DFT results

tetragonal Zr2RhZn2In6 (No. 123) by r²SCAN => electric field gradient (EFG) Vzz at zirconium nuclei -2.49 ×10²¹ V/m², EFG asymmetry parameter η at the Zr site 0.00, size of the Zr NMR quadrupolar coupling CQ 10.6 MHz, highest Zr NQR frequency 3.19 MHz, electric field gradient (EFG) Vzz at rhodium nuclei 2.01 ×10²¹ V/m², EFG asymmetry parameter η at the Rh site 0.00
monoclinic Rb3Pm2AcTe6 (No. 12) by HSE06 (remark: 4f levels left out) => calculated energy gap 2.13 eV
tetragonal Sc2MgAl9 (No. 123) by r²SCAN => imaginary dielectric function ε2 (interband only) at 0.5 eV 41, imaginary dielectric function ε2 (interband only) at 0.75 eV 41, imaginary dielectric function ε2 (interband only) at 1 eV 38, imaginary dielectric function ε2 (interband only) at 1.25 eV 36, imaginary dielectric function ε2 (interband only) at 1.5 eV 35, imaginary dielectric function ε2 (interband only) at 2 eV 46
tetragonal La2PdGa3Ge4 (No. 115) by r²SCAN => PDOS(EF) of germanium 4p orbitals per eV per atom of Ge 0.24
monoclinic Rb2Sr2IrO6 (No. 12) by r²SCAN shifted to the HSE06 gap => refractive index n (λ → ∞) 2.01, high-frequency relative permittivity 4.02, refractive index n (λ = 589 nm) 2.20, long-wavelength refractive-index anisotropy 0.106, Δn at 589 nm 0.194, E_onset (direct absorption, α = 1/μm) 2.45 eV
monoclinic LiMo2SbO8 (No. 15) by r²SCAN => C11 116 GPa, C12 36.3 GPa, C13 28.4 GPa, C22 128 GPa, C23 37.6 GPa, C33 144 GPa
hexagonal ScTiSnC (No. 186) by r²SCAN => formation enthalpy -0.79 eV atom⁻¹
orthorhombic Hf3Mn2Ga6 (No. 59) by r²SCAN => electric field gradient (EFG) Vzz at manganese nuclei 4.20 ×10²¹ V/m², EFG asymmetry parameter η at the Mn site 0.20, size of the Mn NMR quadrupolar coupling CQ 33.5 MHz, highest Mn NQR frequency 9.98 MHz
Gd2Zn6Ge3 (P-62m) by r²SCAN => reflectivity at 450 nm 60 %, reflectivity at 550 nm 60 %, reflectivity at 633 nm 57 %, reflectivity at 650 nm 57 %
hexagonal Y(OH)3 by r²SCAN => electric field gradient (EFG) Vzz at yttrium nuclei -4.42 ×10²¹ V/m², EFG asymmetry parameter η at the Y site 0.00, electric field gradient (EFG) Vzz at oxygen nuclei 12.7 ×10²¹ V/m², EFG asymmetry parameter η at the O site 0.05, size of the O NMR quadrupolar coupling CQ 7.87 MHz, highest O NQR frequency 2.36 MHz
orthorhombic YMnGe (No. 62) by r²SCAN => electric field gradient (EFG) Vzz at yttrium nuclei -1.79 ×10²¹ V/m², EFG asymmetry parameter η at the Y site 0.39, electric field gradient (EFG) Vzz at manganese nuclei -1.76 ×10²¹ V/m², EFG asymmetry parameter η at the Mn site 0.84, size of the Mn NMR quadrupolar coupling CQ 14.0 MHz, highest Mn NQR frequency 3.81 MHz
K3NdAs2S8 (C2/c) by r²SCAN+rVV10 => VB1–VB2 splitting 0.16 eV
Tl2UO4 (I4/mmm) by r²SCAN shifted to the HSE06 gap => E_onset (direct absorption, α = 1/μm) 3.87 eV, calculated energy difference ΔE (absorption onset minus band gap) 0.81 eV, E_onset (direct absorption, α = 10/μm) 4.41 eV, absorption coefficient at 589 nm from direct transitions 0.00 per μm, ideal solar cell efficiency for a 0.5 μm thick absorber with direct absorption only 0.4 %
hexagonal Ho5Si3B (No. 193) by r²SCAN => interband ε2 averaged over 800–2500 nm 25
tetragonal NbGe2 (No. 139) by r²SCAN => calculated energy gap 0.00 eV; vs experiment: NbGe2 (CrSi2 type, P6222): band gap 0 eV (metallic, no gap)
tetragonal La2Cu3GaSn4 (No. 115) by r²SCAN => PDOS(EF) of lanthanum 5d orbitals per eV per atom of La 0.28, PDOS(EF) of lanthanum 4f orbitals per eV per atom of La 0.10, PDOS(EF) of copper 3d orbitals per eV per atom of Cu 0.065, PDOS(EF) of gallium 4s orbitals per eV per atom of Ga 0.095, PDOS(EF) of gallium 4p orbitals per eV per atom of Ga 0.095, PDOS(EF) of tin 5s orbitals per eV per atom of Sn 0.029
monoclinic Fr2In2As2O (No. 12) by r²SCAN with spin–orbit coupling => spin-orbit-induced spin splitting in the valence band 0.00 meV, coefficient α of the SOC-induced valence-band spin splitting 0.00 eV Å, spin-splitting energy ΔE (CB) 0.00 meV, k-linear conduction-band spin-splitting coefficient 0.00 eV Å
orthorhombic FeNi4Ir (No. 65) by r²SCAN => shear elastic modulus 107 GPa, Young's modulus of elasticity 279 GPa, Poisson's ratio (μ) 0.30, crystallographic density Dx 11.6 g/cm3, inverse volume compressibility 229 GPa, universal elastic anisotropy (AU) 0.93
hexagonal TiCo3B2 (No. 191) by r²SCAN => imaginary dielectric function ε2 (interband only) at 3 eV 15, imaginary dielectric function ε2 (interband only) at 5 eV 6.7
Mg5RhAu6 (Immm) by r²SCAN => occupation n_4d per Rh atom 8.7, occupied Rh 4d band center relative to the Fermi level -1.59 eV, occupation n_5d per Au atom 9.8, occupied Au 5d band center relative to the Fermi level -4.98 eV
MgRhSn4 (I4/mcm) by r²SCAN => atomic volume 22.4 Å³ per atom
cubic Na6SrCl8 (No. 225) by r²SCAN with spin–orbit coupling => r2SCAN band gap with spin-orbit coupling 5.95 eV
triclinic Ag4CoF7 (No. 2) by r²SCAN+U => atomic volume 13.8 Å³ per atom
Y3CuSn2 (Pnma) by r²SCAN => average Bader volume per Y atom 18.5 Å3, average Bader volume per Cu atom 22.5 Å3, average Bader volume per Sn atom 39.0 Å3
Ca2Ag2Ga3 (C2/m) by r²SCAN => density of states at the Fermi level 0.40 per eV per atom
NbCoSn (F-43m), 119Sn Mössbauer spectrum by r²SCAN => δ(Sn) relative to CaSnO3 or SnO2 1.44 mm/s, quadrupole splitting ΔEQ of Sn 0.00 mm/s
Hf3Ni2Zn3 (P-62m) by r²SCAN => spectral extent of optical hyperbolicity 0.00 eV, interband ε2 averaged over 800–2500 nm 31
hexagonal YbGa2 (No. 191) by r²SCAN => density of states at the Fermi level 0.67 per eV per atom
tetragonal Li5La5Si4N12 (No. 117) by r²SCAN shifted to the HSE06 gap => refractive index at 589 nm (E ⊥ c) 2.41, index of refraction along c at a wavelength of 589 nm 2.38
rhombohedral Y8BiSb3Te4 (No. 166) by r²SCAN+rVV10 => occupation n_4d per Y atom 2.1, occupation n_6s per Bi atom 1.6, occupied Bi 6s band center relative to the Fermi level -11.60 eV, occupation n_6p per Bi atom 3.9, occupied Bi 6p band center relative to the Fermi level -2.95 eV, occupation n_5s per Sb atom 1.5
orthorhombic CeFeH5 (No. 71) by r²SCAN => imaginary dielectric function ε2 (interband only) at 0.5 eV 0.56, imaginary dielectric function ε2 (interband only) at 0.75 eV 2.1, imaginary dielectric function ε2 (interband only) at 1 eV 2.1, imaginary dielectric function ε2 (interband only) at 1.25 eV 4.8, imaginary dielectric function ε2 (interband only) at 1.5 eV 6.5, imaginary dielectric function ε2 (interband only) at 2 eV 6.7
C11H9N3O2 (P21) by r²SCAN+rVV10 => electron DOS effective mass 15 m₀, effective density of states in the conduction band at room temperature 1.5e+21 per cm³, energy of the next conduction band above the lowest one 0.00 eV, hole mass 4.8 m₀, hole DOS effective mass 6.9 m₀, effective valence band density of states (300 K) 4.6e+20 per cm³